Computed values

compound	space group	system	functional	remark	result
transition state of the gas-phase abstraction reaction between IrCl3 and CH3 to give IrCl2 and CH3Cl	-	quartet path	ωB97X-D3(BJ)	-	imaginary frequency ν‡ (absolute value) 459 cm^-1; Ir···C separation in the additional bonding contact between the reactants 2.10 angstrom; Ir-C Mayer bond order (extra bond between the reactants) 0.58; Ir···H separation in the additional bonding contact between the reactants 1.88 angstrom; Ir-H Mayer bond order (extra bond between the reactants) 0.25; Hirshfeld charge of the first reactant fragment -0.23 e
zinc- and tantalum-codoped wurtzite AlN, with 16.7% and 8.33% of cation sites occupied, respectively	-	stress-free, one quasi-random Al36Zn8Ta4N48 cell	DFT (PBEsol)	the same calculation in r2SCAN+rVV10 missed its lab check	high-frequency dielectric constant perpendicular to the c axis 5.27; optical dielectric constant along the c-axis 5.61
CH2CHCHO/Rh(111)	-	-	optB88-vdW//rev-vdW-DF2	the same calculation in rev-vdW-DF2 missed its lab check on binding energies	adsorption Gibbs free energy ΔG_ads(T, p) at T = 200 °C and p = 10 Pa, harmonic approximation -0.62 eV; adsorption Gibbs free energy ΔG_ads(T, p) at T = 300 °C and p = 10 Pa, harmonic approximation -0.33 eV; adsorption Gibbs free energy ΔG_ads(T, p) at T = 400 °C and p = 10 Pa, harmonic approximation -0.04 eV
freestanding (111)-oriented HfO2 thin film 5 cation layers thick, cut from the ferroelectric orthorhombic Pca2_1 phase	-	polar axis c, at -3% biaxial strain, bare, faces named by its polarization as cut	one-shot HSE06 on r2SCAN+rVV10 orbitals and geometries	not checked against measurements	bulk energy difference ΔE (equally strained parent crystal minus unstrained monoclinic P21/c) 164.1 meV per cation
gas-phase dissociation GeMe2(NH2)2 → GeMe2(NH2) + NH2	-	-	CCSD(T)//ωB97X-D3(BJ)	not checked against measurements	BDE(0 K) 3.80 eV
a-InGaZnO4 at a low density of 5.53 g/cm³	-	Zn atom (bonded to 4 O at 1.89 to 2.16 Å), defect-free, quenched sample 4	HSE06 on r2SCAN geometries	such values missed their lab check; a learned potential made the glass	C_Q (e²qQ/h) of ⁶⁷Zn 39.4 MHz
the gas-phase dissociative ionization e⁻ + CuEt → Cu⁺ + C2H5 + 2 e⁻	-	-	CCSD(T)//ωB97X-D3(BJ)	not checked against measurements	thermochemical threshold Eth(0 K) 10.06 eV
diamond cubic Si	Fd-3m	point defect N_{i}, in its lowest form at each charge	hybrid DFT (HSE06)	-	P_min (q = 0), lowest principal value of the elastic dipole tensor Pij (P > 0 for expansion) -9.0 eV; median of the three elastic dipole tensor eigenvalues for the defect with charge 0 (positive when the crystal tends to expand) 4.2 eV; largest principal value of the elastic dipole tensor in charge state 0 (positive for lattice expansion) 12.8 eV
RuCp2 adsorbed on bare anatase TiO2(101)	-	coverage 0.86 per nm², intact	RPA+rSE@PBEsol//r2SCAN+rVV10	not checked against measurements	adsorption energy (negative if bound) -0.74 eV
P4 Rh6 Sc1	P-6	r2SCAN structure	LAK + Boltzmann transport with a constant mean free path	the same calculation in r2SCAN missed its lab check; so anisotropic that a polycrystal's value can lie far from the mean	295 K ordinary Hall coeff. (low field, B along a, − for electrons, + for holes) -4.72 ×10⁻¹⁰ m³/C; weak-field ordinary Hall constant at 295 K for a c-axis field (positive if hole-like) 2.76 ×10⁻¹⁰ m³/C; ordinary ⟨RH⟩ (295 K, B → 0, orientation average) -2.23 ×10⁻¹⁰ m³/C
HfO2:Si (space group P42/nmc, 12.5 at.% Si on a cation basis, dopants successively filling neighboring cation planes ⊥ the polar phase's a axis)	-	stress-free, Hf28Si4O64 cell	HSE06 on r2SCAN+rVV10 geometries	not checked against measurements; the tetragonal cell is distorted, and is tetragonal only on average	highest occupied level relative to that of the polar Pca2_1 phase, aligned at the anions -0.10 eV; conduction band edge relative to that of the polar Pca21 phase, with levels aligned at the anions 0.23 eV
BaSnO3 perovskite	-	(001) film at -3% biaxial strain, space group I4/mcm, pseudocubic axes a ≤ b, single domain at 0 K and fixed strain	DFT (PBEsol)	not checked against measurements	mean static dielectric constant ε0 18.2; static dielectric constant εs normal to the film plane 23.5; static relative permittivity along the a axis 15.6; b-axis static k value 15.6; static dielectric constant along c 23.5
β-Si3N4	-	Ge_{Si}–v_{N}, on the N site with 3 Si neighbours at a mean 1.73 Å, net spin 1 μB at charge 0 and 0 μB at charge -1, in a metastable form at charge -1	hybrid DFT (HSE06)	such barriers missed their lab check, and real ones can be far lower	classical barrier to electron trapping by the defect in charge state 0, from configuration-coordinate curves 0.82 eV; Marcus-theory energy barrier to electron capture, initial charge 0 0.70 eV; Marcus hole-capture barrier, q = -1 0.86 eV
Y–W pair (neutral atoms, isolated)	-	lowest electronic state found, spin-unrestricted	scalar-relativistic r2SCAN	-	difference between the numbers of majority- and minority-spin electrons at 1.4 Å 1; difference between the numbers of majority- and minority-spin electrons at 1.5 Å 1; difference between the numbers of majority- and minority-spin electrons at 1.6 Å 1; difference between the numbers of majority- and minority-spin electrons at 2 Å 3
amorphous phase of HfSiO4	-	reaction Hf-O + HCl → Hf-Cl + H-O of one molecule with one Hf-O bond, at one 2 Å bond picked for a low transition state, with the attacked Hf bonded to 6 O, and the leaving O to 1 Si and 1 Hf at an angle of 164° to the bond	PBE0-D3(BJ) on r2SCAN+rVV10 geometries	a learned potential made the glass; the molecule falls apart with no barrier; the attacked bond doesn't fully break	calculated Γ-point electronic gap of the cell in the reaction's final state 6.56 eV
gaseous SnF4	-	-	PBE0-D3(BJ)	-	total dipole moment 0.01 D; ε_HOMO -12.44 eV; calculated HOMO–LUMO gap 8.80 eV; zero-point vibrational energy 21.2 kJ/mol; absolute entropy at 298 K (standard state) 325 J/(mol K); harmonic frequency of the mode with the highest IR intensity 686 cm^-1